Calculated properties

| crystal | symmetry | system | method | remark | result |
|---|---|---|---|---|---|
| *N$_2$O → *N$_2$ + *O on CO*-precovered Ru(0001), 9.8 CO* nm⁻² | - | 1.02 nm² of surface per periodic cell | optB88-vdW//rev-vdW-DF2 | the same calculation in rev-vdW-DF2 missed its lab check on clean surfaces' barriers | forward activation barrier from the adsorbed reactant 0.47 eV; reverse barrier height, E$_b$,rev, from products at infinite separation on the surface 3.29 eV; apparent activation barrier, referenced to the gas-phase reactant -0.38 eV; ΔΔE_TS (covered − clean, each vs. gas phase) 0.80 eV |
| gaseous RuFCl | - | name: chlorofluororuthenium | G0W0@ωB97X-D3(BJ)//ωB97X-D3(BJ) | not checked against measurements | vertical ionization energy from occupied level 7 (counted from the HOMO, degenerate levels as one) 13.1 eV; vertical ionization energy from occupied level 8 (counted from the HOMO, degenerate levels as one) 13.2 eV; vertical ionization energy from occupied level 9 (counted from the HOMO, degenerate levels as one) 13.2 eV; vertical ionization energy from occupied level 10 (counted from the HOMO, degenerate levels as one) 13.9 eV; vertical ionization energy from occupied level 11 (counted from the HOMO, degenerate levels as one) 15.3 eV; vertical ionization energy from occupied level 12 (counted from the HOMO, degenerate levels as one) 16.3 eV |
| an extra O atom in amorphous Zr41Si11N48 | - | mean over cells, most stable site half filled in equilibrium with ideal triplet O2 gas | RPBE on rescaled r²SCAN geometries | not checked against measurements; a most stable site has a host atom moved to another place, and a lower one may have been missed; the glass itself settled at a site, which makes this unsure; a site's energy may be too low, if the glass itself settled; a learned potential made the glass | common logarithm of the gas pressure p (bar) at 25 °C -141.2; common logarithm of the gas pressure p (bar) at 100 °C -110.9; common logarithm of the gas pressure p (bar) at 400 °C -57.3 |
| zinc-blende GaAs | F-43m | W on Ga's site, charge 0, spin 1/2, about D2d symmetry, nucleus: Ga with 4 As at 2.45 to 2.47 Å, 4.02 Å from the atom with the most spin, mean of 8 alike | DD-PBE0 on HSE06 geometries | the ground state is unsure; the isotropic part lacks core polarization | isotropic hyperfine parameter a(⁶⁹Ga) 17.2 MHz; anisotropic part (A∥ − a$_{iso}$)/2 of the ⁶⁹Ga hyperfine interaction 1.46 MHz |
| amorphous indium gallium oxide with an atomic In:Ga ratio of 3:1 | - | In atom (bonded to 5 O; to 6 O without the defect; 2.40 Å from the defect) at an O vacancy (charge +2; the missing O was bonded to 4 In; nearest metals In at 2.1 Å, In at 2.2 Å, In at 2.4 Å, In at 2.6 Å and In at 3.5 Å) | HSE06 on r²SCAN geometries | such values missed their lab check, which had only other elements; a learned potential made the glass; the structure isn't a minimum in HSE06 | quadrupole coupling constant C_Q of ¹¹⁵In -160 MHz |
| reaction Si$_3$H$_8$* → SiH$_3$SiH$_2$* + SiH$_3$* on Si-terminated C54-TiSi$_2$(111) precovered with 3.7 N(CH$_3$)$_2$ per nm² | - | 1.36 nm² of surface per periodic cell | harmonic transition-state theory on r²SCAN+rVV10//rev-vdW-DF2 | the same calculation in rev-vdW-DF2 missed its lab check on clean surfaces' barriers; the layer rearranges into a higher form than its reference, and a lower one may exist; a lower path, on which other bonds change too, may exist; any barrier to entering the layer is left out | log10 of the unblocked reaction probability per gas-surface encounter at 300 °C (no blocking by the layer) -15.7 |
| individual Pd atom on an uncovered TiC(100) substrate | - | - | r²SCAN+rVV10 | this method missed its lab check on metal adatoms | E$_{ads}$ (vs. isolated atom, negative = bound) -3.519 eV |
| bare TiO$_2$(110) in the rutile structure | - | ordered monolayer of the thiol C10H5F17S (R-SH → RS* + H*, R = 1H,1H,2H,2H-perfluorodecyl, H* on a surface anion), 2.61 molecules/nm², 1 per cell | r²SCAN+rVV10 on rev-vdW-DF2 geometries | not checked against measurements; sensitive to the slab's thickness | grafting energy per molecule from the vapour onto the ungrafted surface (favourable when negative) -1.75 eV |
| Ni(111) with an adatom | - | reaction Ni(tfac)2* → Ni(tfac)2(g) (tfac = trifluoroacetylacetonate) at the added Ni atom (originally bonded to 3 Ni), simulation cell with a 1.30 nm² cross-section parallel to the surface | RPBE//r²SCAN+rVV10 | not checked against measurements; another spin state is close in energy; crowded by its periodic images | desorption energy of the etching product -1.87 eV |
| (0001) face of beta-Si$_3$N$_4$ covered with 6.0 OH and 6.0 NH per nm² | - | ordered monolayer of the silanetriol C11H24O3Si (O-H* + R-Si(OH)3 → O-Si(OH)2R* + H2O, R = undec-10-enyl) | rev-vdW-DF2 | not checked against measurements; the silanes aren't cross-linked; the uncoated surface has a lower, rebuilt form; a small difference, which magnifies errors | ΔE per added molecule (2.00 → 4.00 molecules/nm², ΔE < 0 favorable) -0.7 eV |
| monoclinic ZrO$_2$ | P2$_1$/c | Ti-Y pair (TiZr–YZr), energetically preferred configuration in each charge state | DD-r²SCAN | not checked against measurements | lowest eigenvalue of the elastic dipole tensor in charge state -1, with the Fermi level at the VBM (positive for lattice expansion) -3.4 eV; middle principal elastic dipole moment at charge -1, Fermi level at VBM (sign convention: positive expands the crystal) 2.8 eV; maximum eigenvalue of the elastic dipole tensor P$_{ij}$ for q = -1 and E$_F$ = E$_{VBM}$ (positive = expansive) 8.2 eV |
| gaseous MoPhF5 | - | name: pentafluoro(phenyl)molybdenum | G0W0@ωB97X-D3(BJ)//ωB97X-D3(BJ) | not checked against measurements | vertical ionization energy from occupied level 13 (counted from the HOMO, degenerate levels as one) 15.9 eV; vertical ionization energy from occupied level 14 (counted from the HOMO, degenerate levels as one) 16.4 eV; vertical ionization energy from occupied level 15 (counted from the HOMO, degenerate levels as one) 17.1 eV; vertical ionization energy from occupied level 16 (counted from the HOMO, degenerate levels as one) 17.4 eV; vertical ionization energy from occupied level 17 (counted from the HOMO, degenerate levels as one) 18.0 eV; vertical ionization energy from occupied level 18 (counted from the HOMO, degenerate levels as one) 18.0 eV |